[ωB97M-V//ωB97X-D3(BJ)] gaseous FeOF2, name: difluorooxoiron (remark: the triplet is spin-contaminated, so the true gap may differ much): Eel(S = 1) − Eel(S = 2) = 0.30 eV
[HSE06 on r2SCAN geometries] amorphous In-Ga-O with In:Ga = 3:1, O atom (bonded to 2 In and 1 Ga; 3.03 Å from the defect) at interstitial H (charge -1; as a hydroxyl; nearest metals In at 2.6 Å, In at 2.6 Å, In at 2.6 Å, In at 2.8 Å and In at 3.1 Å) (remark: such values missed their lab check; a learned potential made the glass; it may ionize in a larger cell; metals trap two of the electrons, and in HSE06 such forms are almost never as stable as charge +1; includes a lasting rearrangement of the glass): ¹⁷O quadrupole coupling constant (C_Q) = 3.52 MHz
[r2SCAN with semicore states] amorphous In-Ga-O with In:Ga = 1:1, In atom (bonded to 5 O at 2.02 to 2.25 Å), quenched structure 2, no defects (remark: such values missed their lab check, which had only other elements; a learned potential made the glass; the sign means little, as η is near 1): ¹¹⁵In NMR quadrupolar coupling parameter C_Q = 364 MHz
[optB88-vdW//rev-vdW-DF2] the reaction COH* → CO* + H* on W(110) (remark: the same calculation in rev-vdW-DF2 missed its lab check): activation barrier relative to the adsorbed reactant = 1.03 eV
[DFT (r2SCAN)] oxygen vacancy with incorporated hydrogen near the interface of amorphous SiO2 on amorphous InGaZnO4, model 2, z = 3.2 Å into amorphous InGaZnO4, with z = 0 at interface 1 (remark: one site in one model; a metastable level in HSE06; the glass itself may hold the carrier; the passivant doesn't stay bonded at the defect; includes a wider rearrangement of the stack; the same calculation in HSE06 missed its lab check): ε(+2/+1) − E_VBM, a-InGaZnO4 = 0.52 eV
[DFT (r2SCAN)] amorphous mixed oxide of indium, gallium and zinc in the atomic proportions 1:3:2, O atom (bonded to 1 In and 3 Zn; 3.93 Å from the defect) at interstitial H (charge -1; as H on metal; nearest metals In at 1.8 Å, Ga at 2.7 Å, Ga at 2.7 Å, Zn at 2.8 Å and Zn at 2.9 Å) (remark: not checked against measurements; a learned potential made the glass; usually not the lowest form at this charge; without the cell's charged background, about 0.2 eV higher per unit of positive charge; with the core hole its sign may differ): O 1s binding energy shift in the initial-state approximation, relative to the O mean in the pristine film = -0.40 eV, initial-state chemical shift of the O 1s XPS binding energy from the same atom's defect-free value = -0.27 eV
[HSE06 ΔSCF on r2SCAN+rVV10 geometries] H-terminated 4H-SiC(0001) (one H per surface Si), O atom (in OH; bonded to H, and to Si of the surface; donating an H bond to O) of reacted H2O2 (split into OH (with H from the slab, on Si) and H2O (with no bond to the surface)), surface concentration Γ = 1.02 nm⁻² (remark: other products may be lower): O 1s core ionization energy (relative to the vacuum level of the surface with no adsorbate, calibrated using one experimental peak) = 536.51 eV
[DFT (r2SCAN)] Hg-doped Al Σ5 (210)[001] symmetric tilt grain boundary (fcc), one solute per 0.89 nm² of GB, occupying the Al site that is most compressed (remark: this method missed its lab check): segregation energy relative to a substitutional site in bulk Al (negative = favorable segregation) = 0.00 eV
[r2SCAN+rVV10] Si(110), with one H on each top Si atom, after replacing 9.6 H per nm² by Br, 1.25 nm² cell (remark: a rebuilt layer, which a real surface needn't reach; this method missed its lab check on level shifts): shift of the vacuum level from the unmodified surface, relative to the potential deep in the slab = 1.00 eV
[r2SCAN + a Boltzmann size-effect model] L10 GaTi, (101) single crystal, in-plane transport perpendicular to [010], fully diffuse surface scattering (p = 0) (remark: not checked against measurements; its bulk resistivity comes from a calculation that missed its lab check): resistivity at 295 K for a film thickness of 5 nm = 34.4 μΩ·cm, resistivity at 295 K for a film thickness of 10 nm = 27.5 μΩ·cm, resistivity at 295 K for a film thickness of 20 nm = 23.9 μΩ·cm
[r2SCAN+rVV10] bare Mo(110), surface Mo atom (bonded to 10 Mo, and to Al of the adsorbate; level with the adsorbate-free surface's top heavy atom; one of 2 alike) beside the adsorbed product of the step AlMe2* → AlMe* + Me* (earlier: AlMe3 monomer dissociates at its bond to Me), coverage 0.89 per nm² (remark: the product may have lower forms): shortest Mo–Mo bond length = 2.62 Å, Mo-Mo bond length (max) = 3.25 Å, molybdenum–aluminum bond distance to the adsorbate = 2.57 Å
[hybrid DFT (HSE06)] an O vacancy near the interface of amorphous HfO2 on amorphous In3GaZn2O8, 5.5 Å into the amorphous HfO2 from interface 1, at a site bonded to 4 Hf (remark: one site in one model; shallow levels aren't counted; a nearby site is lower; a lower state of another sort isn't counted; a lower structure may be missing): Fermi-level-independent charge state in the band gap of amorphous In3GaZn2O8 = 2 e